- RuIr (P-6m2), +1% (10-10) biaxial strain: PET-OMat-S (machine-learned potential) ΔE vs. the undeformed cell 5.356 meV atom⁻¹, average in-plane normal stress (+ tensile, − compressive) 5.920 GPa
- Cd2ZnS2Se (P3m1), sheared by +6.75% between the [0001] and [1-100] axes: Stillinger-Weber (force field) ΔE vs. the undeformed cell 11.80 meV atom⁻¹, shear stress σs 2.308 GPa
- WMoAl10 (P312), sheared by +4.5% between the [11-20] and [1-100] axes: PET-OMat-S (machine-learned potential) ΔE vs. the undeformed cell 8.815 meV atom⁻¹, shear stress σs 4.147 GPa
- YInAlN3 (P21), +1.2% shear strain between [100] and [010]: MACE-MPA-0 (machine-learned potential) ΔE vs. the undeformed cell 0.404 meV atom⁻¹, shear stress σs 0.742 GPa
- InGaAsSb (Pmm2), +1.2% (100) biaxial strain: PET-MAD-S 1.6 (machine-learned potential) ΔE vs. the undeformed cell 2.586 meV atom⁻¹, average in-plane normal stress (+ tensile, − compressive) 1.211 GPa
- K2TaNbO6 (Pm), -1.5% (001) biaxial strain: DFT-PBEsol ΔE vs. the undeformed cell 6.488 meV atom⁻¹, average in-plane normal stress (+ tensile, − compressive) -5.202 GPa
- ZnSn2GeO4 (Cm), +2.4% biaxial strain in the (100) plane: MACE-MPA-0 (machine-learned potential) ΔE vs. the undeformed cell 7.604 meV atom⁻¹, average in-plane normal stress (+ tensile, − compressive) 2.895 GPa
- Cd4P6ICl (C2), (010) biaxial strain, ε∥ = +1.6%, ε⊥ = 0: CHGNet 0.3.0 (machine-learned potential) ΔE vs. the undeformed cell 2.120 meV atom⁻¹, average in-plane normal stress (+ tensile, − compressive) 0.842 GPa
- Sn3Si4Ge7 (R3m), +1% biaxial strain in the (0001) plane: CHGNet 0.3.0 (machine-learned potential) (remark: doubtful: it relaxed to a cell whose proportions differ from the given one's by over 8%) ΔE vs. the undeformed cell 0.854 meV atom⁻¹, average in-plane normal stress (+ tensile, − compressive) 0.474 GPa
- Ga5Al3Se6S2 (P3m1), +2% biaxial strain in the (0001) plane, other dimensions held: SevenNet-0+D3(BJ) (machine-learned potential) ΔE vs. the undeformed cell 5.707 meV atom⁻¹, average in-plane normal stress (+ tensile, − compressive) 1.871 GPa
- MgZnAsCl, ultrathin sheet, +1% equibiaxial in-plane strain: DFT-PBE ΔE vs. the undeformed cell 1.357 meV atom⁻¹, average in-plane stress (tensile positive) 0.828 N/m
- cubic La2O3 (Ia-3), +2.4% biaxial strain in the (111) plane, other dimensions held: PET-MAD-S 1.6 (machine-learned potential) ΔE vs. the undeformed cell 15.24 meV atom⁻¹, average in-plane normal stress (+ tensile, − compressive) 5.263 GPa
- Sr2CuO4 (I4/mmm), uniaxial strain ε = -3% along [001]: PET-OMat-S (machine-learned potential) ΔE vs. the undeformed cell 7.333 meV atom⁻¹, axial stress under uniaxial loading (tensile positive) -6.125 GPa
- Tl2SnTe3 (C2/m), +2.4% biaxial strain in the (001) plane, other dimensions held: DFT (LDA) ΔE vs. the undeformed cell 7.404 meV atom⁻¹, average in-plane normal stress (+ tensile, − compressive) 1.393 GPa
- LiCoF4 (P21/c), uniaxial strain ε = +2% along [100]: MACE-MPA-0 (machine-learned potential) (remark: not the ground state) ΔE vs. the undeformed cell 0.687 meV atom⁻¹, axial stress under uniaxial loading (tensile positive) 0.881 GPa
- tetragonal Ru2Si3, (001) biaxial strain, ε∥ = +1.5%, ε⊥ = 0: SevenNet-l3i5 (machine-learned potential) ΔE vs. the undeformed cell 8.925 meV atom⁻¹, average in-plane normal stress (+ tensile, − compressive) 6.630 GPa
- TiSe2O6 (P21/c), (100) biaxial strain, ε∥ = +3%, ε⊥ = 0: r²SCAN+D3(BJ)-ATM ΔE vs. the undeformed cell 8.430 meV atom⁻¹, average in-plane normal stress (+ tensile, − compressive) 3.041 GPa
- GaAl5As6 (Pmm2), -1.5% (001) biaxial strain: PET-OMat-S+D3(BJ) (machine-learned potential) ΔE vs. the undeformed cell 3.498 meV atom⁻¹, average in-plane normal stress (+ tensile, − compressive) -1.661 GPa
- Sn5Si3 (Cm), sheared by +1.5% between the [010] and [001] axes: PET-MAD-S 1.6 (machine-learned potential) ΔE vs. the undeformed cell 0.594 meV atom⁻¹, shear stress σs 0.429 GPa
- Mg3PAs (Pmm2), +1.5% (010) biaxial strain: SevenNet-l3i5 (machine-learned potential) ΔE vs. the undeformed cell 3.553 meV atom⁻¹, average in-plane normal stress (+ tensile, − compressive) 1.607 GPa
- PtPdAu2 (P2/m), +1.5% uniaxial strain along [001], other dimensions held: EAM (force field) ΔE vs. the undeformed cell 2.352 meV atom⁻¹, axial stress under uniaxial loading (tensile positive) 3.075 GPa
- defect chalcopyrite CdAl2Se4, +2.4% (001) biaxial strain: DFT-PBEsol ΔE vs. the undeformed cell 3.294 meV atom⁻¹, average in-plane normal stress (+ tensile, − compressive) 0.889 GPa
- paratellurite (TeO2), -3% (100) biaxial strain: PET-OMAD-S (machine-learned potential) ΔE vs. the undeformed cell 7.488 meV atom⁻¹, average in-plane normal stress (+ tensile, − compressive) -2.950 GPa
- SiO2 (P6222), uniaxial strain ε = -0.5% along [0001]: DFT-PBE ΔE vs. the undeformed cell 0.115 meV atom⁻¹, axial stress under uniaxial loading (tensile positive) -0.498 GPa
- HfZr3O8 (C222), +1.5% (001) biaxial strain: MACE-MPA-0 (machine-learned potential) ΔE vs. the undeformed cell 3.584 meV atom⁻¹, average in-plane normal stress (+ tensile, − compressive) 2.559 GPa
- alpha-SnO, (001) biaxial strain, ε∥ = +1.5%, ε⊥ = 0: DFT (LDA) ΔE vs. the undeformed cell 4.292 meV atom⁻¹, average in-plane normal stress (+ tensile, − compressive) 2.836 GPa
- VN (P63/mmc), -2% (0001) biaxial strain: GFN1-xTB (tight binding) ΔE vs. the undeformed cell 2.135 meV atom⁻¹, average in-plane normal stress (+ tensile, − compressive) -4.635 GPa
- WMoO6, ultrathin sheet, uniaxial strain εxx = +2.4%, x ∥ shortest lattice vector: MACE-MPA-0 (machine-learned potential) ΔE vs. the undeformed cell 5.290 meV atom⁻¹, uniaxial membrane stress (negative in compression) 3.907 N/m
- Ni3Sn2Bi2 (Cm), -2% (010) biaxial strain: DFT-PBEsol ΔE vs. the undeformed cell 7.502 meV atom⁻¹, average in-plane normal stress (+ tensile, − compressive) -3.282 GPa
- PtNi3SiGe3 (Pm), (001) biaxial strain, ε∥ = -2.4%, ε⊥ = 0: PET-OMat-S (machine-learned potential) ΔE vs. the undeformed cell 17.89 meV atom⁻¹, average in-plane normal stress (+ tensile, − compressive) -8.997 GPa
- Al2NP (R3m), -0.8% uniaxial strain along [1-100]: PET-OMat-S (machine-learned potential) ΔE vs. the undeformed cell 0.404 meV atom⁻¹, axial stress under uniaxial loading (tensile positive) -1.137 GPa
- HfPtS4 (P2/m), (100) biaxial strain, ε∥ = +1.5%, ε⊥ = 0: PET-MAD-S 1.6+D3(BJ) (machine-learned potential) ΔE vs. the undeformed cell 4.322 meV atom⁻¹, average in-plane normal stress (+ tensile, − compressive) 2.177 GPa